Computed values

* ordered YCo₂Si₀.₅Ge₀.₅As (Amm2, #38): PET-OMat-S (machine-learned potential) aggregate shear-wave velocity VS 2.854 km s⁻¹, Debye temperature from elastic wave velocities 380.5 K
* CoGeN2 (P63/mmc): HSE06 volume per atom 10.1 Å3/atom
* Ge3PO4F3 (P1): PBEsol (remark: doubtful) electron band mass 1.34 mₑ
* Sc4ZrN4 (I4/m): WC calculated band gap Eg 0.00 eV
* Sc₂Au₂CuAg intermetallic (I4/mmm, #139): HISS volume per atom 17.7 Å3/atom
* InAl4P2Sb3 (R3m), at 4 GPa: r²SCAN a-axis lattice constant 4.149 Å, D_calc 4.266 g/cm^3, average distance from each atom to its closest neighbor 2.465 Å, mean distance d_avg of the 4 nearest atoms from the Al site 2.533 Å
* Ru₂Co intermetallic (P6₃/mmc, #194): SevenNet-l3i5 (machine-learned potential) heat of formation 0.18 eV/atom
* BaCuAg intermetallic (Amm2, #38): HSE06 calculated band gap Eg 0.00 eV
* barium strontium oxide (Ba₂SrO₃) (P3̄m1, #164): PET-MAD-S 1.6+D3(BJ) (machine-learned potential) K0 80 GPa
* SrSbBiO6 (P312), -3% uniaxial strain along [11-20]: PET-OMat-S (machine-learned potential) volume per atom 15.8 Å3/atom
* Y2TeSe (R3m): HSE06 average DOS within approximately ±0.2 eV of the Fermi level 0.108 states/eV per atom
* TiPt₂S₃Se₃ (Cm, #8), -2.25% (001) biaxial strain: PET-OMAD-S+D3(BJ) (machine-learned potential) strain energy 9.043 meV atom⁻¹, average in-plane stress (σxx + σyy)/2 (tensile > 0) -3.576 GPa
* W₂CrSe₄Te₂ (P3m1, #156): r²SCAN+rVV10 (remark: not the ground state; doubtful) harmonic mean of the directional hole effective masses 1.487 mₑ
* titanium palladium sulfide (TiPdS₂) (P6̄m2, #187): PBEsol D_calc 5.294 g/cm^3, average distance from each atom to its closest neighbor 2.293 Å, a-axis lattice constant 3.250 Å, c-axis length 7.487 Å, mean distance d_avg of the 6 nearest atoms from the Ti site 2.393 Å
* HfV3B8 (P6/mmm): TM volume per atom 8.2 Å3/atom
* Cu₂ZnSiS₂Te₂ (C2, #5), +1.5% (001) biaxial strain: HSE06 maximum first-shell bond length around silicon 2.175 Å, out-of-plane strain normal to (001) -1.446 %